formula  symmetry  theory  carbon-13 NMR shielding span (σ33 − σ11) [ppm]
PbMg(CO3)2  R-3  an NMR calculation (GIPAW in r2SCAN-L)  65.9